Task: estimate the optPBE-vdW result for monoclinic Cu3TlSe2(110) (C2/m, #12) (film thickness 11.1 Å).
Answer: CBM depth below vacuum 3.43 eV

Task: estimate the WC result for orthorhombic titanium(IV) oxide(001) (Pnma, #62) (film thickness 4.5 Å).
Answer: CBM depth below vacuum 4.22 eV
As measured, TiO2 (rutile, P42/mnm) has an electron affinity of 4 eV (single crystal, derived from Au barrier height, assuming effective mass 9 m0, Au Schottky barrier).

Q: What does r2SCAN+rVV10 give for tetragonal Sn2CdBeAs4(100) (I-4, #82) (film thickness 8.7 Å)?
A: The CBM depth below vacuum is 4.07 eV.

Task: estimate the HISS result for the (010) surface of CsRbTlBi (Imm2) (12.5 Å film).
Answer: CBM depth below vacuum 1.62 eV

Q: What does DFT (PBEsol) give for tetragonal cadmium monoxide(110) (I4/m, #87) (film thickness 12.8 Å)?
A: The CBM depth below vacuum is 5.03 eV.

Q: What does DFT (PBEsol) give for the (11-20) surface of AlBN2 (R3m) (7.1 Å film)?
A: The CBM depth below vacuum is 2.88 eV.

Q: What does DFT (PBEsol) give for tetragonal In2ScYN4(100) (I-4m2, #119) (film thickness 11.8 Å)?
A: The CBM depth below vacuum is 3.10 eV.

Task: estimate the rev-vdW-DF2 result for a free-standing 2D crystal of CdCl2-type cadmium dibromide (3-layer).
Answer: CBM depth below vacuum 4.55 eV